First-principles data

DFT-HSE06 predicts that Al$_2$Na$_2$As$_3$ in No. 14 (biaxially strained by +1.2% in the (010) plane) has a calculated E$_g$ of 1.85 eV.
DFT-PBEsol predicts that ZnIr$_2$Fe in No. 123 (biaxially strained by +1% in the (001) plane) (remark: doubtful) has an E$_{MAE}$ (easy axis > 0) of -0.125 meV/atom and a uniaxial magnetocrystalline anisotropy constant K$_u$ (positive for easy axis) of -1.519 MJ/m³.